[HSE06] Ba2SrCu3As3 [R32], R32 order with 42% unlike pairs (remark: doubtful): theoretical band gap = 0.37 eV
[HSE06] Cd5Pb3S8 [P3m1]: theoretical band gap = 1.93 eV
[PBEsol] VRu3 [Pm-3m]: theoretical band gap = 0.00 eV
[r2SCAN] PbZr4SiN2 [P2/m]: theoretical band gap = 0.00 eV
[optPBE-vdW] C10H10Cl2HgN6O2 [P-1], at 1.5 GPa: theoretical band gap = 2.12 eV
[HSEsol] YRu3AlBi [P-6m2]: theoretical band gap = 0.00 eV
[r2SCAN-L] D022 Pt3V: theoretical band gap = 0.00 eV
[MVS] Zn2NiIr2OsTa2 [C222], at 5 GPa: theoretical band gap = 0.00 eV